Simulation summary

We ran PET-OMat-S (machine-learned potential) on Ag2FePd3 (P4/mmm) and found that its V/N is 16 Å³ per atom.